* CuPt-type GaInP2: DD-RSH-CAM calculated energy band gap 1.5 eV; vs expt.: band gap = 1.8 eV (CuPt-ordered, 298 K, approximate, spontaneously ordered sample)
* indium lead iodide In2PbI6 in R3, #146: vdW-DF-C09 calculated energy band gap 0.8 eV
* palladium indium antimonide PdInSb in P3m1, #156: OFR2 density of electronic states g(E) within roughly 0.2 eV on either side of the Fermi level 0.433 states/eV per atom, mean carrier speed at the Fermi energy 9.213 10⁵ m/s
* B2Ga3P5 in Imm2, #44: PBEsol average volume per atom 16 Å3/atom